Computed values

HSE06 gives tetragonal BaMn2SbAs in I4mm (remark: not the ground state; doubtful: it relaxed to a cell whose proportions differ from the given one's by over 8%) an electronic density of states near the Fermi level (within about 0.2 eV) of 0.134 states/eV per atom, a spin polarization near EF of -9.51 % and a maximum local spin moment of 4.566 Bohr magnetons.
PBEsol predicts that tetragonal VRhZn in P4/nmm (-3% biaxial strain in (001), no Poisson relaxation) (remark: without LO-TO splitting) has a highest optical phonon frequency at Γ of 370 cm⁻¹.
r2SCAN+D3(BJ) predicts that rhombohedral Cs3AuSeS in R3c has a minimum optical phonon frequency ω_min at the Γ point (imaginary modes negative) of 38.31 cm⁻¹, a direction-averaged optical dielectric constant of 3.525, a n∞ (orientational average) of 1.878 and a birefringence Δn (ne − no) of 0.249.
optB88-vdW predicts that Na2CuPS4 in I-4 (on the lattice of Ag2CuPS4) has a calculated bandgap energy of 2.46 eV.
r2SCAN gives orthorhombic NiCo3 in Pmmm (remark: without LO-TO splitting) a highest optical phonon frequency at Γ of 260 cm⁻¹.
r2SCAN+D3(BJ) gives Mg2CdI6 in C2/m an electron effective mass m* of 0.78 m0.
HSE03 predicts that rhombohedral Hg3Sn2Se4Te in R3m has a calculated bandgap energy of 0.00 eV.
r2SCAN+rVV10 gives tetragonal Cd2SO in P-4m2 a calculated bandgap energy of 0.31 eV.
PBEsol predicts that rhombohedral Ga5N2P2As in R3m (at the lattice parameters of Al5N2P2As) has an electronic density of states near the Fermi level (within about 0.2 eV) of 0.057 states/eV per atom.
r2SCAN predicts that SrPbSn2O6 in R3 (+1.6% uniaxial strain along [0001]) (remark: without LO-TO splitting) has a highest optical phonon frequency at Γ of 611 cm⁻¹.
HISS gives Mg3ZrTi2Pd6 in Immm an electronic density of states near the Fermi level (within about 0.4 eV) of 0.540 states/eV per atom.
HISS predicts that tetragonal SrAuZn2Sn in I4mm has a minimum optical phonon frequency ω_min at the Γ point (imaginary modes negative) of 47.76 cm⁻¹.
PET-MAD-S 1.6 (machine-learned potential) predicts that LiHfRhGe in F-43m has a compression modulus of 139 GPa.
PBEsol predicts that CsGaSe2 in C2/c has a direction-averaged optical dielectric constant of 4.583 and a n∞ (orientational average) of 2.141.
SevenNet-l3i5 (machine-learned potential) predicts that cubic Pb2AlTaO6 in Fm-3m has a vL (polycrystal) of 5.481 km s⁻¹, a vt (polycrystal) of 2.947 km s⁻¹ and a ΘD (elastic) of 422.9 K.
rev-vdW-DF2 gives HfNCl in Pmmn a minimum optical phonon frequency ω_min at the Γ point (imaginary modes negative) of 85.16 cm⁻¹, a κl,avg (300 K) of 13.92 W/(m·K) and an average lattice thermal conductivity of the isotopically pure crystal at room temperature of 14.22 W/(m·K).
HSE06 predicts that BaMgPd2Zn2 in P-3m1 (+1% biaxial strain in the (11-20) plane) has an atomic volume of 22.2 Å³ per atom.
HSE06 gives monoclinic Sr2ZrPbO6 in Pm a minimum optical phonon frequency ω_min at the Γ point (imaginary modes negative) of 54.04 cm⁻¹.
r2SCAN predicts that trigonal K3ClBr2 in P-3m1 has an E_form of -2.12 eV/atom.
SevenNet-l3i5 (machine-learned potential) gives monoclinic LiLu2RuO6 in P21/c a minimum optical phonon frequency ω_min at the Γ point (imaginary modes negative) of 62.14 cm⁻¹.
r2SCAN predicts that trigonal InAlMo2O8 in P-3m1 (+0.5% (0001) biaxial strain) has an atomic volume of 16.2 Å³ per atom.
LAK predicts that trigonal InAl5As3Sb3 in P3m1 has a calculated min. direct gap of 0.845 eV.
PBEsol gives tetragonal BaSiN2 in I-42d (+2.4% biaxial strain in (110), no Poisson relaxation) (remark: without LO-TO splitting) a highest optical phonon frequency at Γ of 925 cm⁻¹.
HSE06 predicts that Sc2Pd2AgAu in Amm2 has a calculated bandgap energy of 0.00 eV.